[DFT (PBEsol)] (110)-oriented YAlSi surface [Cmcm, orthorhombic], 7.4 Å thick: mean distance to the nearest neighbour = 2.677 Å, distance between the film's outermost nuclei = 6.698 Å, shortest distance between two atoms = 2.561 Å
[DFT (PBE)] (110)-oriented CsCl-type AuZn surface, 9.0 Å thick: mean distance to the nearest neighbour = 2.737 Å, distance between the film's outermost nuclei = 6.821 Å, shortest distance between two atoms = 2.712 Å
[DFT (PBE)] Al2PAs [P-4m2], (100) surface, 17.9 Å film: mean distance to the nearest neighbour = 2.410 Å, distance between the film's outermost nuclei = 16.50 Å, shortest distance between two atoms = 2.345 Å
[PBE+D3(BJ)] TiMo3S6Se2 [Cm, monoclinic], two-dimensional crystal, 1 layer thick: mean distance to the nearest neighbour = 2.422 Å, height between the outermost atoms = 3.270 Å, lattice constant a = 6.469 Å, lattice constant b = 11.20 Å
[DFT (PBE)] (11-20)-oriented NbMo2CN2 surface [P3m1, trigonal], 5.8 Å thick: mean distance to the nearest neighbour = 2.074 Å, distance between the film's outermost nuclei = 4.329 Å, shortest distance between two atoms = 2.006 Å
[DFT (PBE)] (100)-oriented RuCoSi2 surface [P2_1, monoclinic], 13.8 Å thick: mean distance to the nearest neighbour = 2.325 Å, distance between the film's outermost nuclei = 12.62 Å, shortest distance between two atoms = 2.299 Å
[rev-vdW-DF2] Cr2O5 [Pmmn], sheet, 1 layer (remark: doubtful): mean distance to the nearest neighbour = 1.683 Å, height between the outermost atoms = 4.758 Å, lattice constant a = 3.561 Å, lattice constant b = 8.709 Å
[DFT (PBEsol)] (010)-oriented Y2Sc3N5 surface [Immm, orthorhombic], 4.7 Å thick: mean distance to the nearest neighbour = 2.156 Å, distance between the film's outermost nuclei = 2.788 Å, shortest distance between two atoms = 2.093 Å
[DFT (r2SCAN)] (100)-oriented ReGe2 surface [C2/m, monoclinic], 8.0 Å thick: mean distance to the nearest neighbour = 2.520 Å, distance between the film's outermost nuclei = 6.034 Å, shortest distance between two atoms = 2.464 Å
[DFT (LDA)] (100)-oriented Li2Bi2Se3S surface [Imm2, orthorhombic], 5.6 Å thick: mean distance to the nearest neighbour = 2.583 Å, distance between the film's outermost nuclei = 3.307 Å, shortest distance between two atoms = 2.505 Å
[DFT (PBE)] (11-20)-oriented Na3Cl2I surface [P-3m1, trigonal], 8.5 Å thick: mean distance to the nearest neighbour = 2.793 Å, distance between the film's outermost nuclei = 7.294 Å, shortest distance between two atoms = 2.707 Å
[DFT (PBEsol)] (110)-oriented B2 HfCo surface [Pm-3m, cubic], 8.8 Å thick: mean distance to the nearest neighbour = 2.562 Å, distance between the film's outermost nuclei = 6.613 Å, shortest distance between two atoms = 2.488 Å
[PBE+D3(BJ)] MoReS3Se [Pm, monoclinic], two-dimensional crystal, 2 layers thick: mean distance to the nearest neighbour = 2.407 Å, height between the outermost atoms = 9.424 Å, mean spacing of the layers = 6.120 Å
[DFT (PBE)] InGa2Al2As5 [Cm], (010) surface, 6.2 Å film: mean distance to the nearest neighbour = 2.493 Å, distance between the film's outermost nuclei = 4.789 Å, shortest distance between two atoms = 2.451 Å
[DFT (PBE)] (11-20)-oriented ZrNbC2 surface [R-3m, rhombohedral], 6.5 Å thick: mean distance to the nearest neighbour = 2.116 Å, distance between the film's outermost nuclei = 4.748 Å, shortest distance between two atoms = 2.050 Å
[DFT (PBE)] (100)-oriented BaCuNiAs2 surface [I-4m2, tetragonal], 6.3 Å thick: mean distance to the nearest neighbour = 2.548 Å, distance between the film's outermost nuclei = 4.695 Å, shortest distance between two atoms = 2.292 Å